| formula | space group | case | theory | remark | surface energy σ [J m⁻²] |
|---|---|---|---|---|---|
| Hg2ZnSe3 | P3m1 | (11-20) surface, 4.2 Å film | r2SCAN meta-GGA | - | 0.18 |
| BaPbCl4 | P4/mmm | (101) surface, 12.2 Å film | DFT (PBEsol) | - | 0.18 |
| YPt2Cu | I4/mmm, #139 | (100) facet, slab thickness = 8.2 Å | MACE-MPA-0 (machine-learned potential) | - | 1.32 |
| RbGeF2Cl | P21/m, #11 | (010) facet, slab thickness = 18.0 Å | PBEsol+D3(BJ) | doubtful: it includes the strain energy of another functional's geometry | 0.23 |
| La6Al7 | R-3m | (10-11) surface, 5.0 Å film | r²SCAN+rVV10 | - | 1.12 |
| CsScS2 | R3m, #160 | (11-20) facet, slab thickness = 13.4 Å | DFT (PBEsol) | - | 0.42 |
| LaYIrGa | Amm2 | (010) surface, 4.2 Å film | r2SCAN meta-GGA | - | 0.86 |
| TiRh3 | Pm-3m, #221 | (111) facet, slab thickness = 6.6 Å | HSEsol | doubtful: it includes the strain energy of another functional's geometry | 2.64 |